Computed values

Ag3TaS4 (space group P-43m) | r2SCAN+rVV10 and r2SCAN (remark: signs depend on the cell's orientation) | piezoelectric stress coefficient (e14) -0.03 C/m²
SrSnSi3O9 (space group P-6c2) | DFT-r2SCAN (remark: signs depend on the cell's orientation) | piezoelectric stress coefficient (e22) 0.11 C/m²
Mn3SiS2F6 (space group C2) | r2SCAN+U and HSE06 (remark: signs depend on the cell's orientation) | piezoelectric stress coefficient (e34) -0.20 C/m² | piezoelectric stress coefficient (e36) 0.10 C/m²
AgZnVO4 (space group I-4) | DFT-r2SCAN (remark: signs depend on the cell's orientation) | piezoelectric stress coefficient (e14) -0.14 C/m² | piezoelectric stress coefficient (e15) 0.02 C/m² | piezoelectric stress coefficient (e31) 0.11 C/m² | piezoelectric stress coefficient (e36) -0.39 C/m²
hexagonal lithium iodide | r2SCAN+rVV10 and r2SCAN (remark: signs depend on the cell's orientation) | piezoelectric stress coefficient (e15) -0.09 C/m² | piezoelectric stress coefficient (e31) -0.11 C/m² | piezoelectric stress coefficient (e33) 0.20 C/m²
BaSr3Zr4O12 (space group Pm) | DFT-r2SCAN (remark: signs depend on the cell's orientation) | piezoelectric stress coefficient (e11) -0.29 C/m² | piezoelectric stress coefficient (e12) 0.15 C/m² | piezoelectric stress coefficient (e13) -0.06 C/m² | piezoelectric stress coefficient (e15) -0.06 C/m² | piezoelectric stress coefficient (e24) 0.04 C/m² | piezoelectric stress coefficient (e26) -0.01 C/m²
Ba2BiAlTe5 (space group Cmc21) | r2SCAN+rVV10 and r2SCAN (remark: signs depend on the cell's orientation) | piezoelectric stress coefficient (e15) 0.19 C/m² | piezoelectric stress coefficient (e24) 0.07 C/m² | piezoelectric stress coefficient (e31) 0.07 C/m² | piezoelectric stress coefficient (e32) 0.61 C/m² | piezoelectric stress coefficient (e33) -0.23 C/m²
PbFe3(PO4)(SO4)(OH)6 (space group R3m) | r2SCAN+U and HSE06 (remark: signs depend on the cell's orientation) | piezoelectric stress coefficient (e15) -0.29 C/m² | piezoelectric stress coefficient (e22) 0.29 C/m² | piezoelectric stress coefficient (e31) 0.00 C/m² | piezoelectric stress coefficient (e33) -0.37 C/m²
PtSnSe (space group P213) | DFT-r2SCAN (remark: signs depend on the cell's orientation) | piezoelectric stress coefficient (e14) -0.05 C/m²
MgV3O6 (space group P1) | r2SCAN+U and HSE06 (remark: signs depend on the cell's orientation) | piezoelectric stress coefficient (e21) 0.22 C/m² | piezoelectric stress coefficient (e22) -0.16 C/m² | piezoelectric stress coefficient (e23) 0.21 C/m² | piezoelectric stress coefficient (e24) 0.31 C/m² | piezoelectric stress coefficient (e25) 0.12 C/m² | piezoelectric stress coefficient (e26) -0.30 C/m²
Ba2ScAlS5 (space group Cmc21) | r2SCAN+rVV10 and r2SCAN (remark: signs depend on the cell's orientation) | piezoelectric stress coefficient (e15) 0.06 C/m² | piezoelectric stress coefficient (e24) -0.01 C/m² | piezoelectric stress coefficient (e31) -0.10 C/m² | piezoelectric stress coefficient (e32) 0.30 C/m² | piezoelectric stress coefficient (e33) -0.11 C/m²
Sr2MoO5 (space group P1) | DFT-r2SCAN (remark: signs depend on the cell's orientation) | piezoelectric stress coefficient (e21) 0.00 C/m² | piezoelectric stress coefficient (e22) 0.00 C/m² | piezoelectric stress coefficient (e23) 0.00 C/m² | piezoelectric stress coefficient (e24) 0.00 C/m² | piezoelectric stress coefficient (e25) 0.03 C/m² | piezoelectric stress coefficient (e26) -0.03 C/m²